Computed values

Formula; Case; Functional; Result
SnMe4 adsorbed on hydroxylated α-Al2O3(0001), with 15.3 bridging OH per nm²; coverage 0.73 per nm², intact; r²SCAN+rVV10; d_min(C_ads···H_surf), nonbonded 2.49 angstrom
hexafluoroacetylacetone (enol) adsorbed on diamond(100)-(2×1), with one H on each dimer atom; non-dissociative adsorption, θ = 0.99 nm⁻²; r²SCAN+rVV10; d_min(C_ads···H_surf), nonbonded 2.73 angstrom
hexafluorobutadiene adsorbed on Si(111), with one H on each top Si atom; non-dissociative adsorption, θ = 0.87 nm⁻²; r²SCAN+rVV10; d_min(C_ads···H_surf), nonbonded 2.68 angstrom
GeMe4 adsorbed on α-cristobalite SiO2(101) with 4.9 single silanols per nm²; non-dissociative adsorption, θ = 0.61 nm⁻²; r²SCAN+rVV10; "d_min(C_ads···H_surf), nonbonded 2.40 angstrom; largest change in Ge–C bond distance upon adsorption 0.012 angstrom"